Computed values

Task: estimate the HSE06 result for MgBe2S3 (space group I-4m2, No. 119).
Answer: E_f -1.25 eV atom⁻¹

Task: estimate the r2SCAN result for AcC2 (space group I4/mmm, No. 139).
Answer: E_f -0.26 eV atom⁻¹

Task: estimate the r2SCAN+rVV10 result for Ta3Bi (space group Pm-3n, No. 223).
Answer: E_f 0.18 eV atom⁻¹

Task: estimate the r2SCAN+rVV10 result for InSn3As (space group Imm2, No. 44).
Answer: E_f -0.10 eV atom⁻¹

Q: What does rev-vdW-DF2 give for CsTa3Te3 (space group P21/m)?
A: The E_f is -0.45 eV atom⁻¹.

Q: What does r2SCAN+rVV10 give for RaGe2Te5 (space group Fd-3m, No. 227)?
A: The E_f is -0.50 eV atom⁻¹.

Task: estimate the r2SCAN result for NaB3Se5 (space group Pna21, No. 33).
Answer: E_f -0.38 eV atom⁻¹

Task: estimate the r2SCAN+rVV10 result for ordered InSe0.5S0.5 (space group P212121, No. 19).
Answer: E_f -0.66 eV atom⁻¹

Task: estimate the r2SCAN result for Li3MgNiO2F3 (space group P2/m).
Answer: E_f -2.66 eV atom⁻¹

Q: What does HSE06+D3 give for Na2SnSbI (space group R3m)?
A: The E_f is -0.72 eV atom⁻¹.

Task: estimate the r2SCAN result for Ni3PtZn4 (space group Pmmm, No. 47).
Answer: E_f -0.34 eV atom⁻¹

Q: What does r2SCAN give for Be4TeO7 (space group P63mc, No. 186)?
A: The E_f is -2.36 eV atom⁻¹.

Task: estimate the HSE06 result for B21O24N5 (space group P312, No. 149).
Answer: E_f -2.21 eV atom⁻¹

Task: estimate the r2SCAN+D4 result for Ga4TeSe3 (space group P3m1).
Answer: E_f -0.59 eV atom⁻¹

Task: estimate the r2SCAN result for LaNi2P2 (space group I4/mmm).
Answer: E_f -1.05 eV atom⁻¹

Task: estimate the r2SCAN+rVV10 result for La2O2(O2) (space group Immm, No. 71).
Answer: E_f -3.11 eV atom⁻¹

Task: estimate the r2SCAN result for lithium metathiogermanate (space group P61, No. 169).
Answer: E_f -1.03 eV atom⁻¹

Task: estimate the r2SCAN+U result for Ca4FeAl5Si6O24(OH)2 (space group Pm, No. 6).
Answer: E_f -3.11 eV atom⁻¹

Q: What does r2SCAN+U give for Sn2TaMoO6 (space group Fm-3m, No. 225)?
A: The E_f is -1.98 eV atom⁻¹.

Q: What does PBEsol give for Ti2TaVC4 (space group P63/mmc)?
A: The E_f is -0.79 eV atom⁻¹.

Task: estimate the rev-vdW-DF2 result for YGeSi (space group Cmcm).
Answer: E_f -0.63 eV atom⁻¹

Task: estimate the r2SCAN result for Be5Al6O14 (space group P21, No. 4).
Answer: E_f -3.11 eV atom⁻¹

Task: estimate the rev-vdW-DF2 result for CAsOF7 (space group P21/c, No. 14).
Answer: E_f -1.90 eV atom⁻¹

Experimentally, Zn3(PO4)2 (phase not stated) has a formation enthalpy of -2892 kJ/mol (298 K).
Task: estimate the HSE06 result for zinc orthophosphate (space group C2, No. 5).
Answer: E_f -2.04 eV atom⁻¹

Task: estimate the r2SCAN result for HfZr3O8 (space group P1).
Answer: E_f -3.74 eV atom⁻¹

Q: What does r2SCAN give for CaNiGa3 (space group Pm-3m, No. 221)?
A: The E_f is -0.33 eV atom⁻¹.

Q: What does r2SCAN+rVV10 give for sulphur tetrafluoride (space group P2/c, No. 13)?
A: The E_f is -1.76 eV atom⁻¹.

Task: estimate the r2SCAN+rVV10 result for AgRh2Ir3Sb4Te2Se6 (space group P-3).
Answer: E_f -0.45 eV atom⁻¹

Q: What does r2SCAN give for Ti6Sb2N (space group P-3m1, No. 164)?
A: The E_f is -0.81 eV atom⁻¹.

Q: What does r2SCAN+rVV10 give for alpha-TiNI (space group Pmmn)?
A: The E_f is -1.39 eV atom⁻¹.

Q: What does r2SCAN give for Y3ThN4 (space group Pm-3m)?
A: The E_f is -1.90 eV atom⁻¹.

Q: What does r2SCAN give for Na4CdP2 (space group Cc)?
A: The E_f is -0.45 eV atom⁻¹.